Computed values

[r2SCAN+U] La4Cu3MoO12 in P21/m: volumetric mass density = 5.75 g/cm³, ΔE vs. competing phases = 16 meV atom⁻¹
[r2SCAN meta-GGA] Zn3MoO6 in P2: volumetric mass density = 5.64 g/cm³, ΔE vs. competing phases = 38 meV atom⁻¹, E_coh per atom = 4.52 eV atom⁻¹
[r2SCAN meta-GGA] Cu2AgIn3 in Pmma: volumetric mass density = 8.09 g/cm³, ΔE vs. competing phases = 39 meV atom⁻¹, E_coh per atom = 3.00 eV atom⁻¹, DOS at the Fermi level = 0.31 per eV per atom
[r2SCAN meta-GGA] GdCo in P63/mmc: volumetric mass density = 8.40 g/cm³, ΔE vs. competing phases = -5 meV atom⁻¹, E_coh per atom = 4.46 eV atom⁻¹, DOS at the Fermi level = 0.47 per eV per atom